## short-circuited Ru(0001)/HfO2(111)/Ru(0001) capacitor with a polar Pca2_1 film, 6 cation planes thick, hcp Ru strained to fit the film, abrupt single-domain model, polarization counted from cubic fluorite, with 1/2 O added for each outermost cation at its top interface, polarized toward the top interface
PBEsol with a finer k-mesh on r²SCAN+rVV10 geometries results
remark: the same calculation in HSE06 missed its lab check
electron Schottky barrier height with polarization pointing away from the interface: 1.93 eV
n-type Schottky barrier with polarisation pointing towards the interface: 2.43 eV
hole barrier height for polarization directed away from the interface: 2.50 eV
hole barrier height for polarization directed toward the interface: 1.99 eV

## a shorted capacitor of wurtzite Al0.67Sc0.33N (0001) between Ti-ended TiN(111) electrodes, 8 cation planes thick, ordered alloy with zigzag chains of the rarer cation, rock-salt TiN strained to fit the film, abrupt single-domain model, with Pt in place of the metal of the electrode's first plane at its top interface, polarized toward the top interface
r²SCAN+rVV10 results
remark: the same calculation in HSE06 missed its lab check; the electrode is strained by up to 5.6%; an electrode reconstructed
electron Schottky barrier height with polarization pointing away from the interface: 0.69 eV
n-type Schottky barrier with polarisation pointing towards the interface: 2.33 eV
hole barrier height for polarization directed away from the interface: 2.68 eV
hole barrier height for polarization directed toward the interface: 1.04 eV

## short-circuited Rh(111)/Hf0.5Zr0.5O2(111)/Rh(111) capacitor with the film in the ferroelectric Pca2_1 phase, 6 cation planes thick, ordered alloy, fcc Rh strained to fit the film, abrupt single-domain model, polarization counted from cubic fluorite, with 1/2 O removed and 1/2 N added for each outermost cation at its top interface, polarized toward the top interface
r²SCAN+rVV10 results
remark: the same calculation in HSE06 missed its lab check
electron Schottky barrier height with polarization pointing away from the interface: 1.99 eV
n-type Schottky barrier with polarisation pointing towards the interface: 1.71 eV
hole barrier height for polarization directed away from the interface: 2.60 eV
hole barrier height for polarization directed toward the interface: 2.88 eV

## Zr(0001)/w-Al0.75Y0.25N(0001)/Zr(0001) junction in short circuit, 8 cation planes thick, ordered alloy with zigzag chains of the rarer cation, hcp Zr strained to fit the film, single domain
r²SCAN+rVV10 results
remark: the same calculation in HSE06 missed its lab check; an interface reacted; a band edge is near the Fermi level in r2SCAN+rVV10, so carriers may spill into the film
electron Schottky barrier height with polarization pointing away from the interface: 0.22 eV
n-type Schottky barrier with polarisation pointing towards the interface: 1.45 eV
hole barrier height for polarization directed away from the interface: 3.06 eV
hole barrier height for polarization directed toward the interface: 1.83 eV

## short-circuited Au/PbZr0.5Ti0.5O3/Au heterostructure (tetragonal P4mm film, all layers (001)-oriented), 17 cation planes thick, ending in PbO, ordered alloy, fcc Au strained to fit the film, abrupt single-domain model
PBEsol on r²SCAN+rVV10 geometries results
remark: the same calculation in HSE06 missed its lab check
electron Schottky barrier height with polarization pointing away from the interface: 1.93 eV
n-type Schottky barrier with polarisation pointing towards the interface: 0.84 eV
hole barrier height for polarization directed away from the interface: 0.49 eV
hole barrier height for polarization directed toward the interface: 1.57 eV

## zero-bias junction of FE Hf0.5Zr0.5O2(001) (Pca2_1) with O-terminated RuO2(100) on both sides, 8 cation planes thick, ordered alloy, rutile RuO2 strained to fit the film, abrupt single-domain model, polarization counted from cubic fluorite, with 1/2 N added for each outermost cation at its top interface, polarized away from the top interface
RPBE on r²SCAN+rVV10 geometries results
remark: the same calculation in HSE06 missed its lab check; sensitive to spin
electron Schottky barrier height with polarization pointing away from the interface: 3.04 eV
n-type Schottky barrier with polarisation pointing towards the interface: 1.82 eV
hole barrier height for polarization directed away from the interface: 1.09 eV
hole barrier height for polarization directed toward the interface: 2.31 eV

## wurtzite-phase GaN(0001) capacitor with SrO-terminated SrVO3(001) top and bottom electrodes shorted together, 8 cation planes thick, cubic perovskite SrVO3 strained to fit the film, abrupt single-domain model
RPBE on r²SCAN+rVV10 geometries results
remark: the same calculation in HSE06 missed its lab check; an electrode reconstructed; sensitive to spin; carriers spilled into the film in r2SCAN+rVV10, so barriers and fields reflect a pinned band edge, not the interface; in GaN, electron barriers came out too high and hole barriers too low
electron Schottky barrier height with polarization pointing away from the interface: 2.30 eV
n-type Schottky barrier with polarisation pointing towards the interface: -0.50 eV
hole barrier height for polarization directed away from the interface: -0.30 eV
hole barrier height for polarization directed toward the interface: 2.50 eV

## a shorted capacitor of wurtzite AlN (0001) between Pt(111) electrodes, 8 cation planes thick, fcc Pt strained to fit the film, single domain, with 1/3 F added for each outermost cation at its top interface, polarized toward the top interface
r²SCAN+rVV10 results
remark: the same calculation in HSE06 missed its lab check; an electrode reconstructed
electron Schottky barrier height with polarization pointing away from the interface: 3.45 eV
n-type Schottky barrier with polarisation pointing towards the interface: 2.85 eV
hole barrier height for polarization directed away from the interface: 1.46 eV
hole barrier height for polarization directed toward the interface: 2.06 eV

## a shorted capacitor of polar (Pca21) Hf0.5Zr0.5O2 (001) between Ti-ended TiN(111) electrodes, 8 cation planes thick, ordered alloy, rock-salt TiN strained to fit the film, abrupt single-domain model, polarization counted from cubic fluorite, with Ta in place of all the outermost cations and 1/2 O added for each outermost cation at its top interface, polarized toward the top interface
HSE06 band edges on the r²SCAN+rVV10 line-up results
remark: this method missed its lab check
electron Schottky barrier height with polarization pointing away from the interface: 1.35 eV
n-type Schottky barrier with polarisation pointing towards the interface: 1.59 eV
hole barrier height for polarization directed away from the interface: 4.42 eV
hole barrier height for polarization directed toward the interface: 4.18 eV

## a shorted capacitor of polar (Pca21) Hf0.5Zr0.5O2 (111) between Ru(0001) electrodes, 6 cation planes thick, ordered alloy, hcp Ru strained to fit the film, single domain, polarization counted from cubic fluorite, with Ga in place of all the outermost cations and 1/2 O removed for each outermost cation at its top interface, polarized away from the top interface
HSE06 band edges on the r²SCAN+rVV10 line-up results
remark: this method missed its lab check
electron Schottky barrier height with polarization pointing away from the interface: 2.64 eV
n-type Schottky barrier with polarisation pointing towards the interface: 2.45 eV
hole barrier height for polarization directed away from the interface: 3.04 eV
hole barrier height for polarization directed toward the interface: 3.22 eV

## short-circuited Pt(111)/Hf0.5Zr0.5O2(111)/Pt(111) capacitor with the film in the ferroelectric Pca2_1 phase, 6 cation planes thick, ordered alloy, fcc Pt strained to fit the film, abrupt single-domain model, polarization counted from cubic fluorite, with La in place of all the outermost cations and 1/2 O removed for each outermost cation at its top interface, polarized toward the top interface
LDA on r²SCAN+rVV10 geometries results
remark: the same calculation in HSE06 missed its lab check; an electrode reconstructed
electron Schottky barrier height with polarization pointing away from the interface: 2.08 eV
n-type Schottky barrier with polarisation pointing towards the interface: 2.59 eV
hole barrier height for polarization directed away from the interface: 1.85 eV
hole barrier height for polarization directed toward the interface: 1.34 eV

## shorted parallel-plate capacitor made of (0001)-oriented WZ AlN and (111)-oriented, titanium-terminated TiN electrodes, 8 cation planes thick, rock-salt TiN strained to fit the film, abrupt single-domain model, with 1 N added for each outermost cation at its top interface, polarized toward the top interface
HSE06 band edges on the r²SCAN+rVV10 line-up results
remark: this method missed its lab check
electron Schottky barrier height with polarization pointing away from the interface: 2.28 eV
n-type Schottky barrier with polarisation pointing towards the interface: 3.19 eV
hole barrier height for polarization directed away from the interface: 3.41 eV
hole barrier height for polarization directed toward the interface: 2.50 eV

## wurtzite ZnO(0001) film sandwiched between two W(110) electrodes under short-circuit boundary conditions, 8 cation planes thick, bcc W strained to fit the film, single domain
PBEsol on r²SCAN+rVV10 geometries results
remark: the same calculation in HSE06 missed its lab check; an interface reacted; sensitive to the k-mesh; a band edge is near the Fermi level in r2SCAN+rVV10, so carriers may spill into the film
electron Schottky barrier height with polarization pointing away from the interface: -0.94 eV
n-type Schottky barrier with polarisation pointing towards the interface: -0.77 eV
hole barrier height for polarization directed away from the interface: 1.64 eV
hole barrier height for polarization directed toward the interface: 1.47 eV

## wurtzite Al0.67Sc0.33N(0001) film sandwiched between two Mo(110) electrodes under short-circuit boundary conditions, 8 cation planes thick, ordered alloy with zigzag chains of the rarer cation, bcc Mo strained to fit the film, single domain, with Ga in place of all the outermost cations at its top interface, polarized away from the top interface
PBEsol on r²SCAN+rVV10 geometries results
remark: the same calculation in HSE06 missed its lab check; an interface reacted
electron Schottky barrier height with polarization pointing away from the interface: 0.44 eV
n-type Schottky barrier with polarisation pointing towards the interface: 1.23 eV
hole barrier height for polarization directed away from the interface: 2.52 eV
hole barrier height for polarization directed toward the interface: 1.73 eV

## wurtzite Al0.67Sc0.33N(0001) film sandwiched between two Ni(111) electrodes under short-circuit boundary conditions, 8 cation planes thick, ordered alloy with zigzag chains of the rarer cation, fcc Ni strained to fit the film, abrupt single-domain model
r²SCAN+rVV10 results
remark: the same calculation in HSE06 missed its lab check
electron Schottky barrier height with polarization pointing away from the interface: 1.58 eV
n-type Schottky barrier with polarisation pointing towards the interface: 1.64 eV
hole barrier height for polarization directed away from the interface: 1.72 eV
hole barrier height for polarization directed toward the interface: 1.65 eV

## zero-bias junction of FE HfO2(001) (Pca2_1) with Hf-terminated HfN(111) on both sides, 8 cation planes thick, rock-salt HfN strained to fit the film, abrupt single-domain model, polarization counted from cubic fluorite
LDA on r²SCAN+rVV10 geometries results
remark: the same calculation in HSE06 missed its lab check; the electrode is strained by up to 5.8%
electron Schottky barrier height with polarization pointing away from the interface: 0.85 eV
n-type Schottky barrier with polarisation pointing towards the interface: 1.57 eV
hole barrier height for polarization directed away from the interface: 3.48 eV
hole barrier height for polarization directed toward the interface: 2.77 eV